Simulation summary

1. monoclinic ZrO2 (P21/c), Os on Zr's site, charge +2, spin 1, about C1 symmetry, nucleus: Zr with 7 O at 2.04 to 2.27 Å, 3.46 Å from the atom with the most spin: HSE06 (remark: not checked against measurements) quadrupole coupling eQVzz/h of ⁹¹Zr -28.2 MHz, field-gradient asymmetry η 0.35